| Compound | System | Theory | Remark | Log10 of the reaction probability per collision (250 °C) |
|---|---|---|---|---|
| clean TiN(100) | reaction Ru(EtCp)(NC4H4) → C11H12NRu* + H* (by C-H scission, on the surface's metal atoms; Ru(EtCp)(NC4H4) = (ethylcyclopentadienyl)(pyrrolyl)ruthenium) at a full inhibitor layer of acetylacetone (enol) (bound by Hacac → C5H7O2* + ½ H2; 3.4 per nm²), 1.78 nm² cell, gas at 10 Pa | transition-state theory on rev-vdW-DF2//r2SCAN+rVV10 | not checked against measurements; from a constrained structure, not a true saddle; with estimated vibrations | -48.0 |